When ruthenium substituting for hafnium (Ru<sub>Hf</sub>) in monoclinic HfO<sub>2</sub> (μ<sub>tot</sub>(q = 0) = 2 μB, μ<sub>tot</sub>(q = -1) = 1 μB) is calculated with HSE06 (remark: the host also self-traps holes; such energies were too low in their lab check), the vertical emission energy if radiative (hole capture at charge -1) is 1.92 eV and the vertical photoionization energy (hole release from charge 0) is 3.62 eV.